Simulation summary

At the optB86b-vdW level, a rhodium atom occupying a tantalum lattice site (Rh$_{\mathrm{Ta}}$) in 2H-tantalum disulfide (1 of 8 replaced) (remark: doubtful: the cells may differ in a second way, such as a distortion that only some of them made, so their differences needn't come from the stated change) shows a density of states within about 0.4 eV of the Fermi energy of 0.406 states/eV per atom.